Calculated properties

[r²SCAN] Co2Cu2Ni3 (P-1): net moment = 0.82 μB/atom
[HSE06] Al8FeRh2, (001)-oriented film, about 11 Å thick, orientation given in the ordered crystal's axes, with silicon in place of the outermost aluminum: net moment = 0.23 μB/atom